Calculated properties

We ran PBEsol ΔSCF on r2SCAN+rVV10 geometries on a Cl atom (bonded to Zr; one of 4 alike) of intact adsorbed ZrCl4 on Si(100)-(2×1), with one F on each dimer atom (coverage 0.85 per nm²) (remark: its lab check passed, but had no case like this; at best metastable, as a reacted form is lower) and found that its BE(Cl 2p3/2) relative to E_vac of the surface prior to adsorption (single-line experimental calibration) is 204.85 eV.
When the reaction Ir(C2H4)2Cp(g) + 16/5 N2H4(g) → Ir(s) + 32/5 HCN(g) + 9/2 H2(g) + 13/5 CH4(g) is calculated with RPBE//rev-vdW-DF2 (remark: this method missed its lab check, putting depositions too far uphill), the ΔE_rxn (electronic) is 2.36 eV, the reaction free energy at 200 °C with each gas at 1 bar is -5.60 eV, the reaction free energy at 300 °C with each gas at 1 bar is -6.93 eV and the reaction free energy at 400 °C with each gas at 1 bar is -8.27 eV.